DFT (r2SCAN) run on TiV₄Si₃ (No. 140), +3% biaxial strain in the (001) plane (remark: doubtful: the average over energy may be far from the value at the Fermi level itself, and can even change the other way) finished: density of states within about 0.4 eV of the Fermi level = 0.739 states/eV per atom
DFT-PBE run on Ca₂TiCrO₆ (No. 123), at 4 GPa finished: change in volume = -2.130 %
MACE-MPA-0 (machine-learned potential) run on CrTiZrN₃ (No. 156) finished: shear modulus (Hill average) = 115.8 GPa, Young's modulus (Hill average) = 299.5 GPa, elastic constant C11 = 389.9 GPa, elastic constant C12 = 161.3 GPa, elastic constant C13 = 173.0 GPa, elastic constant C33 = 383.9 GPa
GFN1-xTB (tight binding) run on GeSi5N8 (Pm), -3% uniaxial strain along [010] finished: hole mass (harmonic mean over directions) = 1.944 m_e, energy relative to the unstrained cell = 10.65 meV/atom, uniaxial stress, positive in tension = -9.937 GPa
DFT (LDA) run on rock-salt LaSe (Fm-3m) finished: density of states within about 0.2 eV of the Fermi level = 0.501 states/eV per atom, mean Fermi velocity = 8.415 10⁵ m/s, shear modulus (Hill average) = 32.54 GPa, Young's modulus (Hill average) = 86.42 GPa, elastic constant C11 = 208.4 GPa, elastic constant C12 = 21.21 GPa
DFT-PBEsol run on ordered NbAs₀.₅P₀.₅ (No. 9), -0.8% biaxial strain in the (001) plane finished: energy relative to the unstrained cell = 2.457 meV/atom, mean in-plane stress, positive in tension = -2.595 GPa
PET-OMat-S (machine-learned potential) run on BaZnSeTe (No. 160) (remark: without LO-TO splitting) finished: highest zone-center phonon = 138 cm⁻¹
DFT-PBE run on CsCl-type CoGa finished: formation energy = -0.3 eV per atom; vs measured: formation enthalpy = -71 kJ/mol (B2)
PBE+U run on Sr₂GdSb₂As₂ (No. 43) finished: volume = 30 Å³ per atom
hybrid DFT (HSE06) run on Ge3Si (P-3m1), +1.6% uniaxial strain along [0001] finished: computed band gap = 0.7 eV
DFT-PBE run on SmCo₄C (No. 191) finished: volume = 12 Å³ per atom
DFT-PBEsol run on CdHgZnTe₃ (No. 156), -2.4% biaxial strain in the (0001) plane finished: energy relative to the unstrained cell = 9.308 meV/atom, mean in-plane stress, positive in tension = -1.972 GPa
LAK run on TiSn₂Se₆, nanosheet (remark: doubtful: the result may owe much to the strain of another method's geometry) finished: ionization energy = 5.9 eV
MACE-MPA-0 (machine-learned potential) run on BaTiNi₂Sb₂ (No. 160), +2% uniaxial strain along [0001], other dimensions held finished: energy relative to the unstrained cell = 2.700 meV/atom, uniaxial stress, positive in tension = 1.815 GPa
DFT-PBE run on CuZnBiS₄ (No. 82), at 0.5 GPa (remark: doubtful) finished: density of states within about 0.2 eV of the Fermi level = 0.438 states/eV per atom
CHGNet 0.3.0 (machine-learned potential) run on ordered Mg₀.₇₅Cd₀.₂₅O (No. 221), at 6 GPa finished: volume = 11 Å³ per atom
PBE+D3(BJ) run on ordered W₀.₅Mo₀.₅S₂ (No. 187), +2% uniaxial strain along [11-20] finished: lattice constant a = 3.156 Å, lattice constant c = 12.07 Å, density = 6.431 g/cm³, mean distance to the nearest neighbour = 2.397 Å, shortest distance from W to its first shell of neighbours = 2.401 Å, longest distance from W to its first shell of neighbours = 2.417 Å
DFT (LDA) run on MgZnSeTe (Pmm2) finished: lowest optical phonon at the zone centre (negative if imaginary) = 52.50 cm⁻¹
DFT (LDA) run on PbSnO2 (P4mm) finished: shear modulus (Hill average) = 23.96 GPa, Young's modulus (Hill average) = 61.33 GPa, elastic constant C11 = 103.4 GPa, elastic constant C12 = 90.90 GPa, elastic constant C13 = 25.21 GPa
SevenNet-0 (machine-learned potential) run on ordered Hf₀.₂₅Zr₀.₅Ti₀.₂₅O₂ (No. 21) finished: volume = 14 Å³ per atom
DFT-PBE run on Ti₂Ta₂Ni₂C (No. 119) finished: lattice constant a = 8.172 Å, lattice constant c = 11.49 Å
TPSS run on TiSiO4 (Imm2) (remark: doubtful) finished: hole mass (harmonic mean over directions) = 1.804 m_e
DFT-PBE run on B₂NP (No. 156) finished: volume = 9 Å³ per atom
DFT (LDA) run on FeSe, nanosheet, +2% uniaxial strain along a shortest lattice vector (remark: doubtful) finished: density of states within about 0.2 eV of the Fermi level = 0.648 states/eV per atom, energy relative to the unstrained cell = 2.046 meV/atom, uniaxial stress, positive in tension = 0.984 N/m